{"formula": "diamond cubic silicon", "case": "Rh interstitial, charge 0, spin 1/2, about C2v symmetry, nucleus: Si with 4 Si at 2.36 Å, 6.05 Å from the atom with the most spin, mean of 4 alike", "xc": "DD-PBE0 on HSE06 geometries", "remark": "sensitive to the k-mesh; the isotropic part lacks core polarization", "²⁹Si isotropic hyperfine coupling constant [MHz]": -2.76, "²⁹Si anisotropic HFCC A_aniso (A∥ = A_iso + 2A_aniso) [MHz]": -0.88}